With r²SCAN+rVV10, we obtain for the reaction [C4H9O3P]H* + MoO2Cl2 → [C4H9O3P]MoO2Cl* + HCl at a full inhibitor layer of butylphosphonic acid (bound by BuPO3H2 + OH* → PC4H10O3* + H2O; 4.7 per nm²) on non-crystalline Ta2O5 with 4.7 surface OH groups per square nanometer (simulation cell cross-section 1.27 nm²) (remark: one patch of a glass that a learned potential made; the slab has a lower form) a reacting H-Cl distance at the transition state of 1.29 Å, a reacting Mo-O distance at the transition state of 2.12 Å, a reacting O-H distance at the transition state of 2.15 Å and a reacting Mo-Cl distance at the transition state of 2.84 Å.
With r²SCAN+rVV10, we obtain for the reaction O-H* + MoO2Cl2 → O-MoO2Cl* + HCl at a full inhibitor layer of trichloro(propyl)silane (bound by Si(nPr)Cl3 + H* → SiC3H7Cl2* + HCl; 2.7 per nm²), less one molecule per cell, on non-crystalline Al2O3 with 7.2 surface OH groups per square nanometer (simulation cell cross-section 1.11 nm²) (remark: one patch of a glass that a learned potential made; the slab has a lower form) a reacting H-Cl distance at the transition state of 1.78 Å, a reacting Mo-O distance at the transition state of 1.97 Å, a reacting O-H distance at the transition state of 1.05 Å and a reacting Mo-Cl distance at the transition state of 2.69 Å.
With r²SCAN+rVV10, we obtain for the reaction O-H* + MoCl5 → O-MoCl4* + HCl at a full inhibitor layer of HCOOH (bound by HCOOH + OH* → CHO2* + H2O; 4.1 per nm²), less one molecule per cell, on amorphous SiO2 with 4.1 OH per nm² (1.45 nm² cell) (remark: one patch of a glass that a learned potential made; the slab has a lower form) a reacting H-Cl distance at the transition state of 1.47 Å, a reacting Mo-O distance at the transition state of 2.05 Å, a reacting O-H distance at the transition state of 1.34 Å and a reacting Mo-Cl distance at the transition state of 2.61 Å.
With r²SCAN+rVV10, we obtain for the reaction O-H* + HfCl4 → O-HfCl3* + HCl at a full inhibitor layer of trimethoxy(propyl)silane (bound by Si(nPr)(OMe)3 + H* → SiC5H13O2* + CH4O; 2.3 per nm²) on hydroxylated monoclinic ZrO2(-111), with 4.5 bridging OH per nm² (1.33 nm² cell) (remark: other bonds change too) a reacting H-Cl distance at the transition state of 1.34 Å, a reacting Hf-O distance at the transition state of 2.11 Å, a reacting O-H distance at the transition state of 1.74 Å and a reacting Hf-Cl distance at the transition state of 2.69 Å.
Calculations on the reaction O-H* + HfCl4 → O-HfCl3* + HCl at a full inhibitor layer of (dimethylamino)trimethylsilane (bound by SiMe3(NMe2) + H* → SiC3H9* + C2H7N; 3.4 per nm²), less one molecule per cell, on non-crystalline TiO2 with 4.1 surface OH groups per square nanometer (simulation cell cross-section 1.46 nm²) with r²SCAN+rVV10 (remark: one patch of a glass that a learned potential made) yield a reacting H-Cl distance at the transition state of 1.40 Å, a reacting Hf-O distance at the transition state of 2.23 Å, a reacting O-H distance at the transition state of 1.44 Å and a reacting Hf-Cl distance at the transition state of 2.86 Å.
Calculations on the reaction O-H* + MoO2Cl2 → O-MoO2Cl* + HCl at a full inhibitor layer of butylphosphonic acid (bound by BuPO3H2 + OH* → PC4H10O3* + H2O; 3.3 per nm²), less one molecule per cell, on non-crystalline HfO2 with 6.7 surface OH groups per square nanometer (simulation cell cross-section 1.19 nm²) with r²SCAN+rVV10 (remark: one patch of a glass that a learned potential made) yield a reacting H-Cl distance at the transition state of 1.40 Å, a reacting Mo-O distance at the transition state of 2.02 Å, a reacting O-H distance at the transition state of 1.49 Å and a reacting Mo-Cl distance at the transition state of 2.97 Å.